Calculations on Cr on B's site in BN (F-43m) (charge +1, spin 1, about Td symmetry, nucleus: B with 4 N at 1.55 to 1.57 Å, 4.44 Å from the atom with the most spin, mean of 12 alike) with hybrid DFT (HSE06) yield a nuclear quadrupole coupling constant of ¹¹B of -0.17 MHz and a site spin magnetisation (Voronoi-cell integration) of 0.000 electrons.